{"formula": "clean GaAs(001)-c(4×4)β surface", "case": "reaction H2S(g) → SH* + H* (dissociative adsorption) at the two atoms of one dimer (bare As and bare As), dimer at the centre of its block, simulation cell of 1.28 nm²", "xc": "r2SCAN+rVV10", "S-As bond length of the newly formed bond in the product [Å]": 2.35, "H-As bond length of the newly formed bond in the product [Å]": 1.51}